Calculations on a neutral native rhenium interstitial in PbReF6 in R-3, #148 (calculated in a cell of 32 atoms) with LDA yield a net spin magnetisation per cell of 9 μ_B and a maximum atom-resolved spin moment of 2.264 μ_B.
Calculations on a neutral native indium interstitial in In3GaAl4N8 in Pm, #6 (calculated in a cell of 32 atoms) with HSE06 (remark: doubtful) yield a net spin magnetisation per cell of 0.250 μ_B and a maximum atom-resolved spin moment of 0.027 μ_B.
Calculations on a neutral vacancy on the oxygen sublattice in Ba3OS2 in P-3m1, #164 (calculated in a cell of 24 atoms) with r²SCAN (remark: doubtful: the moment doesn't fit the electron count, so bands are partly filled on this k-mesh) yield a net spin magnetisation per cell of 1.012 μ_B and a maximum atom-resolved spin moment of 0.019 μ_B.
With HISS, we obtain for calcium substituting for lanthanum in lanthanum stannate pyrochlore (site fraction 1/8) (remark: doubtful) a net spin magnetisation per cell of 1 μ_B.
Calculations on In substituting for Mn in K2MnCl4Br2 in I4/mmm (1 in 4) with r²SCAN+rVV10 (remark: doubtful: the moment doesn't fit the electron count, so bands are partly filled on this k-mesh) yield a net spin magnetisation per cell of 9.326 μ_B and a maximum atom-resolved spin moment of 3.050 μ_B.
With r²SCAN, we obtain for fluorine substituting for oxygen (site 1 of 3) in Mg3MnO4 in Pmmm, #47 (site fraction 1/16) (remark: doubtful) a net spin magnetisation per cell of 0.001 μ_B and a maximum atom-resolved spin moment of 4.427 μ_B.
Calculations on a neutral vacancy on the potassium sublattice (9-fold site) in K7TaAs4 in Pmn21, #31 (calculated in a cell of 24 atoms) with r²SCAN+rVV10 yield a net spin magnetisation per cell of 0.993 μ_B and a maximum atom-resolved spin moment of 0.178 μ_B.
With r²SCAN+rVV10, we obtain for Cr substituting for Sn in 2H-SnS2 in P-3m1 (1 in 9) (remark: doubtful: the moment doesn't fit the electron count, so bands are partly filled on this k-mesh) a net spin magnetisation per cell of 2.13 μ_B and a maximum atom-resolved spin moment of 2.816 μ_B.
With PBEsol+SOC, we obtain for Co substituting for Pt in Pt2B in P63/mmc (1 in 16) (remark: doubtful) a net spin magnetisation per cell of 1.505 μ_B.
With HSE06, we obtain for chromium substituting for molybdenum (site 2 of 3) in Mo3VSe3Te5 in P3m1, #156 (site fraction 1/9) (remark: doubtful) a net spin magnetisation per cell of 3.3 μ_B and a maximum atom-resolved spin moment of 2.941 μ_B.
Calculations on a neutral vacancy on the bismuth sublattice (site 2 of 2) in Cs3RbAg2Bi2 in Pm, #6 (calculated in a cell of 32 atoms) with PBEsol (remark: doubtful: the moment doesn't fit the electron count, so bands are partly filled on this k-mesh) yield a net spin magnetisation per cell of 0.506 μ_B and a maximum atom-resolved spin moment of 0.027 μ_B.
Calculations on Cr substituting for Si in Bi4Si3O12 in I-43d (1 in 6) with PBEsol+SOC yield a net spin magnetisation per cell of 1.984 μ_B, a maximum atom-resolved spin moment of 1.707 μ_B and a maximum magnitude of the site-projected orbital moment of 0.068 μ_B.